Calculated properties

| crystal | symmetry | case | method | remark | result |
|---|---|---|---|---|---|
| Y2PdAu3Ga4 | P-4m2 | neutral antisite gold on the yttrium sublattice, 30-atom cell, from the pure elements | DFT-HSE06 | doubtful: it includes the strain energy of another functional's geometry | energy of formation 3.42 eV |
| FePt3Ni3 | Cm | - | DFT-r2SCAN | - | calculated bandgap 0.00 eV |
| Mg7Sb | Fm-3m | lithium-for-magnesium substitution (next to 12 Mg), 1 in 28 | DFT-PBEsol | - | DOS near E_F (about ±0.4 eV) 0.408 states/eV per atom |
| Mn2GeI6 | - | sheet | DFT-r2SCAN | - | maximum atom-resolved spin moment 4.645 μ_B |
| MgZnO2 | Pmma | (100)-oriented surface, 14.8 Å film | HSE12 | doubtful: it includes the strain energy of another functional's geometry | specific surface energy 0.87 J/m2 |
| TiNbGe2Si2 | C2 | (100)-oriented surface, 6.4 Å film | DFT-r2SCAN | - | vacuum work function 4.27 eV |
| UCuGa | P63/mmc | (10-10)-oriented surface, 15.8 Å film | DFT (LDA) | - | net magnetization 0.68 μ_B/atom |
| Au2AgIn2Sn | P-4m2 | Pd substituting for Sn, 1 in 4 | r²SCAN+D3(BJ)-ATM | - | DOS near E_F (about ±0.4 eV) 0.356 states/eV per atom |
| GaAl4PSb4 | Imm2 | (100)-oriented surface, 6.4 Å film | DFT-PBEsol | - | specific surface energy 0.66 J/m2 |
| Mg3Ag2Ga4Al2 | P-3m1 | (10-10) surface, 7.6 Å film | vdW-DF-cx | - | calculated bandgap 0.00 eV |
| Mg4Au2In | R-3m | (10-11)-oriented surface, 11.9 Å film | HISS | - | calculated bandgap 0.00 eV |
| InGa3Al3P7 | R3m | - | DFT-HSE06 | - | calculated maximum bandgap in the neighbourhood of the Fermi energy 1.859 eV; calculated energy gap between occupied and unoccupied states 1.859 eV |
| Hg3ZnS4 | - | (010) film, about 8 Å thick (on the ordered crystal's own axes) | BEEF-vdW | - | E_vac − E_VBM 5.98 eV |
| AgAl6 | R-3m | (11-20)-oriented surface, 7.2 Å film | DFT-HSE06 | - | calculated bandgap 0.00 eV |
| RbCaH3 | Pm-3m | Sr substituting for Ca, 1 in 8 | DFT-HSE06 | doubtful: it includes the strain energy of another functional's geometry | substitution energy 0.33 eV |
| Ba2Se3 | Cmc21 | neutral Ba vacancy, 30-atom cell | HSE12 | - | calculated maximum bandgap in the neighbourhood of the Fermi energy 2.263 eV; calculated energy gap between occupied and unoccupied states 2.263 eV |
| In3Ga5As8 | Fmm2 | neutral vacancy on the arsenic sublattice (next to 4 Ga), 32-atom cell, from the pure elements | SevenNet-l3i5 (machine-learned potential) | - | energy of formation 2.71 eV |
| LaY2In6 | P6/mmm | neutral Y vacancy, 27-atom cell | DFT-PBEsol | - | DOS near E_F (about ±0.4 eV) 0.580 states/eV per atom |
| Mn6Al11Tl | Amm2 | middle pair | DFT-HSE06 | not the ground state | DOS near E_F (about ±0.4 eV) 0.401 states/eV per atom; spin polarization ratio near the Fermi energy -24.10 %; net spin magnetization integrated over the cell 38.06 μ_B; maximum atom-resolved spin moment 3.728 μ_B |
| KP2BiSe6 | P21 | Sn substituting for Bi, 1 in 4 | DFT (LDA) | - | net spin magnetization integrated over the cell 1 μ_B; maximum atom-resolved spin moment 0.206 μ_B |
| rocksalt PbTe | Fm-3m | tungsten-for-lead substitution, 1 in 16 | r²SCAN+rVV10 | - | substitution energy 4.15 eV |
| Sc4AuZnGa2 | R-3m | neutral vacancy on the gallium sublattice, 32-atom cell | DFT-r2SCAN | - | mean radial displacement of the defect's first coordination shell (positive outward) -0.048 angstrom; maximum host-atom displacement 0.111 angstrom |
| LiPVO4F | P-1 | Mo substituting for V (site 1 of 2), 25% Mo | r²SCAN+D3(BJ)-ATM | - | net spin magnetization integrated over the cell 9 μ_B |
| Mg6AuBi2 | P-62m | (10-10) surface, 19.8 Å film | DFT-HSE06 | doubtful | vacuum work function 3.76 eV |